Calculated properties

When the etch step (*O)3SiF + FNO(g) → (*O)2SiF2 + *ONO (FNO breaking the Si-O back bond) on SiO2 (amorphous, F coverage 4.1 nm⁻²) (attack on the 1.64 Å bond of the Si with pre-reaction bonds to F (1.56 Å) and O (1.61, 1.62, 1.64 Å), in a cell of 1.45 nm²) is calculated with HSE06-D3(BJ)//r2SCAN+rVV10 (remark: not checked against measurements; one patch of a glass that a learned potential made; one site of one small amorphous model; the surface is metastable, as it has a lower form), the binding energy of the reactant to the surface (negative if bound) is -0.22 eV and the E_rxn (product minus isolated reactants) is -1.29 eV.